We ran transition-state theory on r2SCAN+rVV10 on the reaction Mo(CO)6 → Mo(CO)5* + CO at a full inhibitor layer of benzenethiol (bound by PhSH + OH* → C6H5S* + H2O; 2.7 per nm²) on amorphous Al2O3 with 7.2 OH per nm² (1.11 nm² cell, gas at 10 Pa) (remark: not checked against measurements; an unconfirmed saddle; one patch of a glass that a learned potential made; the slab has a lower form; with estimated vibrations) and found that its log10 of the pre-exponential factor for the reaction from the adsorbed state in s⁻¹ at 250 °C is 12.3 and its log10 of the surface reaction rate constant relative to the adsorbed state, k in s⁻¹, T = 250 °C is -12.9.